Simulation summary

Formula & System & Theory & Result \\
\hline
gaseous TaCl3(OMe)⁺ & singlet, cation of: trichloro(methoxo)tantalum & ωB97X-D3(BJ) & Ta-Cl distance (center to ligand) 2.223 Å; Ta-O distance 1.783 Å; Cl-Ta-Cl angle 110 degrees; Cl-Ta-O angle 109 degrees \\
gaseous TaCl2I⁻ & quartet, anion of: dichloroiodotantalum & ωB97X-D3(BJ) & Ta-Cl distance (center to ligand) 2.377 Å; Ta-I distance 2.707 Å; Cl-Ta-Cl angle 117 degrees; Cl-Ta-I angle 122 degrees \\
gaseous TaClBr3⁺ & singlet, cation of: tribromochlorotantalum & ωB97X-D3(BJ) & Ta-Cl distance 2.205 Å; Ta-Br distance (center to ligand) 2.342 Å; Br-Ta-Br angle 109 degrees; smallest Br-Ta-Cl angle 109 degrees; largest Br-Ta-Cl angle 110 degrees \\
gaseous TaCl2(OEt)⁺ & doublet, cation of: dichloro(ethoxo)tantalum & ωB97X-D3(BJ) & Ta-Cl distance (center to ligand) 2.228 Å; Ta-O distance 1.785 Å; Cl-Ta-Cl angle 124 degrees; Cl-Ta-O angle 118 degrees \\